Simulation summary

Ca-Ni-Ga compound CaNi2Ga [P63/mmc, #194], (11-20) face, 10.2 Å thick film
functional: vdW-DF2
remark: doubtful
density of states within about 0.2 eV of the Fermi level: 0.760 states/eV per atom

Mn-Pd compound Mn3Pd7 [C2/m, #12], (100) face, 6.8 Å thick film
functional: HSE06
remark: not the ground state
density of states within about 0.2 eV of the Fermi level: 0.405 states/eV per atom
spin polarisation near the Fermi level: -37.48 %
largest spin moment on one atom: 4.500 μB